[PET-OMAD-S (machine-learned potential)] Sn₂Si₄C₅Ge (space group Pm), -2.4% uniaxial strain along [100]: volume per atom = 13.1 A^3/atom
[LDA] HfSSe (space group P3m1), -3% biaxial strain in the (0001) plane (remark: without LO-TO splitting): top zone-centre optical mode = 322 cm^-1
[r2SCAN] Hf₅NbN₆ (space group P2/m): near-Fermi-level density of states (DOS, window half-width ≈ 0.4 eV) = 0.280 states/eV per atom
[PBE] spinel MgRh₂O₄: effective mass of electrons = 0.61 m_e
[PBEsol] TlAuBi₂ (space group P4/mmm): volume per atom = 26.1 A^3/atom
[PBE] AlGa₅P₆ (space group Cm), +2% biaxial strain in the (100) plane, other dimensions held: ⟨d_NN⟩ = 2.398 angstrom, minimum distance from P to its nearest neighbors = 2.393 angstrom, first-shell P bond distance (max.) = 2.424 angstrom
[EAM (force field)] TiTa₃Co₈ (space group P4̄m2), -1% biaxial strain in the (001) plane: volume per atom = 12.9 A^3/atom
[PBE] Cu (space group Fm-3m) (remark: doubtful): crystal density = 8.791 g/cm^3 [measured: density = 8.9 g/cm³ (fcc)]